AgScSe2 (P212121) / r²SCAN / bulk over shear modulus: 2.59 / longitudinal sound speed: 4.11 km/s / transverse sound speed: 2.07 km/s / mean sound speed: 2.32 km/s / Debye temperature: 246 K / minimum lattice thermal conductivity: 0.58 W/(m K)